Computed values

## tetragonal Sr$_{3}$AsClBr$_{2}$ (P4/mmm, tetragonal), under biaxial strain of +1% in the (001) plane
LAK results
volume: 35.2 Å³/atom

## monoclinic Ba$_{2}$Ru$_{3}$O$_{8}$ (C2/m, monoclinic)
DFT-r2SCAN results
density of states within about 0.4 eV of the Fermi level: 0.629 states/eV per atom

## CO2 (P42/mnm), at 2 GPa
MVS results
remark: doubtful
hole mass (harmonic mean over directions): 2.629 m_e

## monoclinic NiWSe$_{4}$ (P2/c, monoclinic), uniaxial strain ε = -1.5% along [100]
HISS results
theoretical band gap: 0.00 eV

## monoclinic BaCaTi$_{2}$O$_{6}$ (Cm, monoclinic)
DFT-PBEsol results
remark: doubtful: it relaxed to a cell whose proportions differ from the given one's by over 8%
volume: 12.1 Å³/atom

## orthorhombic MoCo$_{6}$Ti$_{5}$ (Cmmm, orthorhombic)
DFT-PBEsol results
volume: 12.8 Å³/atom

## rhombohedral CSe$_{2}$ (R$\bar{3}$c, rhombohedral), at 1 GPa
rVV10 results
mean electron effective mass: 1.27 m_e

## monoclinic Ga$_{2}$Te$_{2}$ClBr (Cm, monoclinic), fixed Al$_{2}$Te$_{2}$ClBr cell
vdW-DF-cx results
hole mass (harmonic mean over directions): 0.436 m_e

## monoclinic VTa$_{5}$C$_{6}$ (C2/m, monoclinic)
DFT-r2SCAN results
mean distance from the Ta site to its 6 nearest neighbours: 2.218 Å

## Cr7Ir (P4/mmm)
DFT-PBEsol results
remark: doubtful
density of states within about 0.2 eV of the Fermi level: 0.967 states/eV per atom
spin polarisation near the Fermi level: 27.15 %
shear modulus (Hill average): 122.9 GPa
Young's modulus (Hill average): 315.6 GPa
elastic constant C11: 408.4 GPa
elastic constant C12: 179.8 GPa

## monoclinic Ru$_{6}$Cu$_{2}$IrCo$_{6}$ (Cm, monoclinic), uniaxial strain ε = -0.8% along [001]
HISS results
remark: not the ground state
density of states within about 0.4 eV of the Fermi level: 0.410 states/eV per atom
spin polarisation near the Fermi level: -26.32 %
largest spin moment on one atom: 2.417 μB

## ZnH12TeO9 (R3)
MACE-MPA-0 (machine-learned potential) results
shear modulus (Hill average): 15.12 GPa
Young's modulus (Hill average): 38.82 GPa
elastic constant C11: 73.06 GPa
elastic constant C12: 34.94 GPa
elastic constant C13: 8.81 GPa
elastic constant C33: 40.65 GPa

## Ca2LaYIn4Si4 (C2/m)
DFT-PBEsol results
volume: 23.9 Å³/atom

## tetragonal Sn$_{4}$HgSeTe$_{4}$ (I4mm, tetragonal)
SevenNet-l3i5 (machine-learned potential) results
volume: 31.5 Å³/atom

## tetragonal CdInGaGeN$_{4}$ (I$\bar{4}$, tetragonal), -3% axial strain along [100] at fixed cross-section
LAK results
theoretical band gap: 1.49 eV

## monoclinic MnCo$_{2}$Se$_{4}$ (C2/m, monoclinic)
DFT-PBEsol results
volume: 15.8 Å³/atom

## hexagonal Nb$_{2}$RuAg$_{3}$ (P6$_{3}$/mmc, hexagonal)
DFT-HSE06 results
formation energy: 0.58 eV/atom

## orthorhombic NbCoGe (Pnma, orthorhombic), fixed MnCoGe cell
DFT-PBEsol results
theoretical band gap: 0.00 eV

## rhombohedral AuAg$_{6}$ (R$\bar{3}$m, rhombohedral), at 7.5 GPa
DFT-r2SCAN results
change in volume: -5.749 %

## tetragonal CuPd$_{5}$Cd$_{2}$ (I4/mmm, tetragonal), fixed AgPd$_{5}$Cd$_{2}$ cell
DFT-r2SCAN results
density of states within about 0.2 eV of the Fermi level: 0.595 states/eV per atom

## hexagonal Y$_{3}$CoInS$_{7}$ (P6$_{3}$, hexagonal)
PBEsol+DMFT results
remark: doubtful: the run may have ended in a false, metastable or unconverged electronic or spin state
largest lasting moment of a d shell in the paramagnet: 1.031 μB
largest instantaneous moment of a d shell: 1.558 μB
mass enhancement of the quasiparticles: 2.590

## Cu2ZnCdGa2S6 (P1), +2.4% biaxial strain in the (001) plane
GW (G₀W₀@PBE) results
theoretical band gap: 0.87 eV

## Mg2RuH6 (Fm-3m), +2% uniaxial strain along [111]
DFT-PBEsol results
volume: 8.0 Å³/atom

## tetragonal YFeB (P4/nmm, tetragonal), at 4 GPa
rMS-RPBEl results
density of states within about 0.2 eV of the Fermi level: 0.630 states/eV per atom
spin polarisation near the Fermi level: -24.08 %
largest spin moment on one atom: 1.581 μB